Computed values

The etch step H2O2(g) → H2O (near the surface, with no covalent bond to it) + O (on its neighbour Si), with the surface's Si-Si parted (the first reaction of H2O2 near the C-Si dimer bond of (*Si)2(*SiH)CH; C in place of the reacting Si atom) on Si(100)(2×1)-H, one H atop each dimer atom (1.18 nm² cell) was studied in rev-vdW-DF2//r²SCAN+rVV10 (remark: r2SCAN+rVV10 missed its lab check on barriers; another bond may react more easily), where its activation barrier (from the adsorbed state) equals 0.42 eV, its transition-state energy (relative to the separated reactants) equals 0.07 eV, its reverse barrier equals 2.24 eV and its overall barrier (largest rise from any state to a later one) equals 0.42 eV.